Calculated properties

zincblende CSn(110) slab (F-43m), 3.6 Å thick hydrogen-passivated film by GLLB-SC => theoretical band gap 4.63 eV
MgSiO3 (R3c) by PBEsol+D3(BJ) => theoretical widest gap near the Fermi level 5.445 eV, theoretical gap between filled and empty levels 5.445 eV [measured: MgSiO3 (enstatite, Pbca): band gap = 8.8 eV (300 K, normal-incidence specular reflectance)]